Computed values

At the HSE06 level, In<sub>4</sub>Al<sub>2</sub>Sb<sub>3</sub>As<sub>3</sub> (P-4m2) (with the lattice vectors of In<sub>4</sub>Ga<sub>2</sub>Sb<sub>3</sub>As<sub>3</sub>) shows a calculated minimum direct energy gap of 0.501 eV. According to r2SCAN+D3(BJ)-ATM, C<sub>5</sub>H<sub>4</sub>N<sub>2</sub>O<sub>3</sub>S<sub>2</sub> (P-1) has a calculated minimum direct energy gap of 2.573 eV.